1. cadmium mercury zinc telluride (CdHg3Zn2Te6) (space group Pm), neutral vacant Zn site (site 1 of 2), simulation box of 24 atoms: SCAN calculated gap between the highest occupied and lowest unoccupied levels 0.000 eV